[r2SCAN] hexagonal VN (P-6m2), migration of the zinc interstitial (remark: not checked against measurements): migration barrier (in all three dimensions) = 2.40 eV, solution energy at the highest saddle (against bulk Zn) = 12.20 eV